Computed values

Crystal  Method  Relative energy (starting structure = 0) [eV]
Si: the Si(001) surface with 1 Cl and 2 Ge added, structure c32b8b  r²SCAN  -1.19
Ru: the Ru(0001) surface with 1 Cl, 1 O and 2 H added, structure ebb8b1  Ours   (PBEsol)  -0.25
HfO2: the (−111) surface of monoclinic HfO2 with 1 N and 3 H added, and 2 O removed, structure 8a577f  Ours   (PBEsol)  -1.92
Ge: the Ge(001) surface with 1 Cl, 1 Ge, 1 S and 2 H added, structure 3ece2c  r²SCAN  -3.36
Al2O3: the α-Al2O3(0001) surface with 1 F, 1 O and 1 H added, structure 06f787  Ours   (PBEsol)  0.77
In2O3: In2O3 with 1 N and 2 H added, in charge state −1, structure 8e8e2e  Ours   (PBEsol)  -3.23
SiC: 4H-SiC with 3 C and 1 O added, and 2 Si removed, structure b55e96  Ours   (PBEsol)  -1.12
BN: monolayer hexagonal BN with 2 C and 1 Si added, and 1 B and 1 N removed, structure b6f639  Ours   (PBEsol)  -3.03